| compound | symmetry | system | theory | remark | surface energy per unit area [J/m2] |
|---|---|---|---|---|---|
| P4Sr3 | Fdd2 | (010)-oriented surface, film 8.6 angstroms in thickness | PBEsol | - | 0.60 |
| CuP2 (copper diphosphide) | P21/c | (110)-oriented surface, film 10.6 angstroms in thickness | PBEsol | - | 0.84 |
| zinc-blende aluminum antimonide | - | (110)-oriented surface, film 10.9 angstroms in thickness | PBEsol+D3 | doubtful: it includes the strain energy of another functional's geometry | 0.75 |
| InN4Sc2Y | I-4m2 | (100)-oriented surface, film 9.3 angstroms in thickness | PET-MAD-S 1.6+D3(BJ) (machine-learned potential) | - | 1.41 |